Q: What does DD-RSH-CAM give for a neutral vacancy on the O sublattice (site 4 of 6) in rhombohedral ScZn<sub>3</sub>InO<sub>6</sub> in R3m (periodic cell with 33 atoms)?
A: The calculated gap between the highest occupied and lowest unoccupied levels is 1.841 eV.